crystal & space group & theory & result & observed \\
\hline
Ti$_6$C$_3$O$_4$ & R$\bar{3}$m & DFT (r2SCAN) & ΔE$_f$ -2.05 eV/atom & - \\
CsIO3 & R3m & r²SCAN+rVV10 & density 5.18 g/cm3; formation energy ΔE$_{cp}$ relative to the most competing phases -89 meV/atom; crystal binding energy relative to isolated atoms 3.25 eV/atom & CsIO3 (monoclinic): density 4.85 g/cm³ \\
BaMg$_2$N$_2$ (barium magnesium nitride) & P$\bar{3}$m1 & an optimally tuned hybrid with spin-orbit coupling & computed bandgap 2.08 eV & - \\
RbLiWO4 & P31c & DFT (r2SCAN) & cell volume per atom 18.1 Å^3/atom & - \\